Simulation summary

According to PBE, ferroelectric lithium metatantalate (remark: doubtful) has a conduction-band effective mass of 1.01 m_0.